DFT results

- As1 Se1 Sn1, 2D sheet, constrained to the GeAsSe lattice: r²SCAN calculated bandgap energy 1.8 eV
- Pb1 Si1 Sn2 in P-4m2: PW91 (remark: without LO-TO splitting) highest phonon wavenumber at q = 0 (without LO–TO splitting) 289 cm⁻¹
- Ag1 F6 O2 V3 in P2_1/c: r²SCAN maximum atom-resolved spin moment 1.960 μB
- In1 Sc1 Se3 in I-4m2: PET-OMAD-S (machine-learned potential) volume 26 Å^3/atom